We ran PBEsol, harmonic on BaLuPt in No. 129 and found that its lowest non-acoustic phonon frequency at Γ using the PBEsol functional (negative values denote imaginary modes) is 27 cm⁻¹, its PBEsol wavenumber of the highest mode at q = 0 with no LO-TO correction is 136 cm⁻¹, its minimum phonon wavenumber over wave vectors that double the unit cell (DFT-PBEsol, negative when imaginary) is -10 cm⁻¹, its PBEsol frequency of the most unstable phonon mode (negative, or 0 if no mode is unstable) is -10 cm⁻¹ and its maximum lattice vibrational frequency at the PBEsol level is 145 cm⁻¹.
When WMo7N12 in Cm is calculated with PBEsol, harmonic, the lowest non-acoustic phonon frequency at Γ using the PBEsol functional (negative values denote imaginary modes) is 139 cm⁻¹, the PBEsol wavenumber of the highest mode at q = 0 with no LO-TO correction is 1147 cm⁻¹, the minimum phonon wavenumber over wave vectors that double the unit cell (DFT-PBEsol, negative when imaginary) is 84 cm⁻¹, the PBEsol frequency of the most unstable phonon mode (negative, or 0 if no mode is unstable) is 0 cm⁻¹, the maximum lattice vibrational frequency at the PBEsol level is 1148 cm⁻¹ and the PBEsol mean phonon frequency ⟨ω⟩ is 482 cm⁻¹.